Simulation summary

amorphous In-Ga-Zn oxide (In:Ga:Zn = 5:1:3), Zn atom (bonded to 4 O; to 5 O without the defect; 2.74 Å from the defect) at an O vacancy holding one H (charge -1; as H on metal; the missing O was bonded to 2 In, 1 Ga and 1 Zn; nearest metals In at 1.8 Å, In at 1.9 Å, In at 2.7 Å, In at 3.3 Å and Ga at 3.6 Å) | r2SCAN (remark: such values missed their lab check; a learned potential made the glass; it may ionize in a larger cell; metals trap two of the electrons, and in HSE06 such forms are almost never as stable as charge +1; the sign means little, as η is near 1) | C_Q(⁶⁷Zn) -20.0 MHz | quadrupolar asymmetry parameter ηQ 0.90
AuAl in P21/m, Cl on Al's site, the 2e Al site whose nearest neighbor is Au at 2.59 Å, cell with β = 92° | r2SCAN (remark: not checked against measurements; may depend on the cell's size) | formation energy relative to the most stable Cl site in the extreme Au-rich limit, where a native defect has zero formation energy 0.30 eV | formation energy relative to the most stable Cl site in the extreme Al-rich limit, where a native defect has zero formation energy 2.23 eV | formation energy above that of the most favorable Cl site, for chemical potentials at the middle of their allowed range 1.26 eV
gaseous IrCl2Br2⁻, triplet, anion of: dibromodichloroiridium | ωB97X-D3(BJ) | zero-point energy 0.109 eV | lowest harmonic frequency 12 1/cm | highest harmonic vibrational frequency 363 1/cm
Ru(0001) with 1.0×10¹⁴ cm⁻² F adsorbed on the terrace, etch step *RuO2F + *F → RuO2F2(g) (the Ru is an adatom, and takes F from the terrace), lateral cell area of 1.01 nm² | rev-vdW-DF2//r2SCAN+rVV10 (remark: not checked against measurements; a structure isn't fully relaxed) | reaction energy to the adsorbed product in its lowest form found 0.31 eV | desorption energy of the gaseous product relative to its most stable adsorbed state found 4.57 eV
T1-pentamolybdenum trisilicide, single-crystalline, (001) top surface, in-plane current with I ⟂ [100], specularity parameter p = 0 at all surfaces | r2SCAN + a Boltzmann size-effect model (remark: not checked against measurements; its bulk resistivity comes from a calculation that missed its lab check) | film resistivity ρ at t = 5 nm, T = 295 K 52.1 uOhm cm | film resistivity ρ at t = 10 nm, T = 295 K 45.6 uOhm cm | film resistivity ρ at t = 20 nm, T = 295 K 42.4 uOhm cm
gaseous RuF | ωB97M-V//PBE0-D3(BJ) (remark: spin-orbit coupling is treated only roughly) | energy of the sextet relative to the quartet 54.6 kJ/mol | relative energy of the broken-symmetry doublet (quartet = 0) 57.1 kJ mol⁻¹
Gd-substituted polar orthorhombic ZrO2 with Gd on 6.25% of cation sites and 1.56% of the O sites vacant to compensate it, (001) epitaxial film, biaxial strain of +3%, alloy modelled by one Zr30Gd2O63 SQS, spatially uniform switching via a tetragonal structure | PBEsol (remark: not checked against measurements; the tetragonal structure is no minimum here, so the path may pass by others) | ferroelectric switching barrier 12.4 meV per formula unit | energy of the polarization-reversed state with respect to the starting state, for a fixed dopant arrangement 9.5 meV per formula unit | spontaneous polarisation along c, taken as half the switched charge 37.8 μC cm⁻²
amorphous Ga2O3 containing an H_i defect, in charge state +1, bonded as H–O(Ga)2 with O–Ga distances 1.87, 1.95 Å, next O 1.64 Å from H | r2SCAN (remark: a learned potential made the glass; this method's wavenumbers just missed their lab check) | harmonic O-H stretching frequency 2942 1/cm | R_O-H 1.002 Å | net atomic charge of H from Bader analysis 0.63 e
amorphous In-Ga-Zn-O (In:Ga:Zn = 1:3:6), Zn atom (neighbours O at 1.93, 1.97 and 2.06 Å; nearest metal Ga at 2.97 Å; 1.91 Å from the defect) at an O vacancy (charge +1; the missing O was bonded to 1 Ga and 3 Zn; nearest metals Ga at 1.8 Å, Zn at 1.9 Å, Zn at 2.3 Å, Zn at 2.7 Å and Zn at 3.0 Å) | r2SCAN (remark: not checked against measurements; a learned potential made the glass; the isotropic part lacks core polarization; this form is never the stable one in HSE06) | a_iso(⁶⁷Zn) 125 MHz | principal ⁶⁷Zn HFCC (smallest in magnitude) 116 MHz | zinc-67 principal hyperfine parameter A of intermediate magnitude 119 MHz | ⁶⁷Zn hyperfine principal value (largest in magnitude) 141 MHz
aluminium antimonide in F-43m, slip by 1/6[11-2] on the (111) plane, glide-set plane, stretched 3% along the slip-plane normal, with the work term of that constant normal stress included in the energy | r2SCAN | modulus of the Burgers vector for this slip 2.522 Å
dissociation AlCl* → Al* + Cl* on Al/Co-terminated CoAl(110) | harmonic transition-state theory on rev-vdW-DF2 (remark: this method missed its lab check on barriers) | log₁₀ of the forward rate constant kf (s⁻¹) at 200 °C 2.1 | log₁₀ of the forward rate constant kf (s⁻¹) at 300 °C 3.9 | log₁₀ of the forward rate constant kf (s⁻¹) at 400 °C 5.1 | 300 °C reverse rate constant per site at unit coverages, log10(k/s⁻¹) 9.0 | log10 of the reactive uptake coefficient per gas-surface collision at T = 300 °C 0.0
alpha-quartz SiO2 in P3221, As on Si's site next to P on Si's site, charge +1, spin 1/2, about C1 symmetry | PBEsol on HSE06 geometries (remark: this charge is never the stable one) | net unpaired spin on all arsenic atoms combined 0.36 electrons | net unpaired spin on all oxygen atoms combined 0.61 electrons | net unpaired spin on all phosphorus atoms combined 0.01 electrons | net unpaired spin on all silicon atoms combined 0.01 electrons
surface reaction CH2CHCH2NC* → CH2CHCHNC* + H* on the Ni-terminated δ-Ni2Si(100) surface (axes b < a < c) | r2SCAN+rVV10//rev-vdW-DF2 (remark: not checked against measurements) | ΔrE for separately adsorbed species 0.35 eV
alpha-aluminum trifluoride in R-3c, Mo atom occupying an Al lattice site (Mo_Al) | DD-RSH-CAM | dNN(Mo–F) at q = 0 1.98 Å | Mo displacement from the ideal lattice site, charge state 0 0.01 Å | dNN(Mo–F) at q = -1 2.06 Å | Mo displacement from the ideal lattice site, charge state -1 0.01 Å
H_i near the SiO2/Si(001) interface in model 2, site in a-SiO2 at 5.3 Å from interface no. 1, bound to 1 O in the +1 state and to 1 Si in the -1 state | TASK (remark: one site in one model; shallow levels aren't counted; its depth differs with its charge) | stable charge state at the Si VBM 1 e | q(EF = EC), Si -1 e
freestanding (101)-oriented rutile SnO2 (P42/mnm) film 6 cation layers thick, pristine surfaces, ε_biaxial = +2% | r2SCAN+rVV10 (remark: not checked against measurements) | tension-positive in-plane stress of the strain-matched bulk in the direction of the 4.84 Å cell edge 5.50 GPa | tension-positive in-plane stress of the strain-matched bulk at right angles to the 4.84 Å cell edge 6.70 GPa | bulk shear stress magnitude τ at the same strain (in-plane, along the 4.84 Å cell edge) 0.00 GPa | surface excess stress parallel to the cell edge of length 4.84 Å (positive values indicate tension) 2.41 N/m | diagonal component of the surface stress tensor perpendicular to the 4.84 Å lattice vector (tension taken as positive) 3.06 N/m | magnitude of the surface shear stress along the 4.84 Å cell edge 0.01 N/m